Within r²SCAN + SOC, holes in the valence band of Ag2Ta4O11 [R-3c] (remark: The holes are so heavy that they may hop rather than move in bands, which the calculation assumes) is found to have a Seebeck coefficient S at T = 600 K and doping concentration 1e+18 cm⁻³ of 808 μV/K, a Seebeck coefficient S at T = 600 K and doping concentration 1e+19 cm⁻³ of 609 μV/K, a Seebeck coefficient S at T = 600 K and doping concentration 1e+20 cm⁻³ of 411 μV/K and a Seebeck coefficient S at T = 600 K and doping concentration 1e+21 cm⁻³ of 215 μV/K.

Holes in the valence band of La2Ag2O2SeS [P4mm] was studied in r²SCAN + SOC, where its Seebeck coefficient S at T = 600 K and doping concentration 1e+18 cm⁻³ equals 618 μV/K, its Seebeck coefficient S at T = 600 K and doping concentration 1e+19 cm⁻³ equals 421 μV/K, its Seebeck coefficient S at T = 600 K and doping concentration 1e+20 cm⁻³ equals 238 μV/K and its Seebeck coefficient S at T = 600 K and doping concentration 1e+21 cm⁻³ equals 95 μV/K.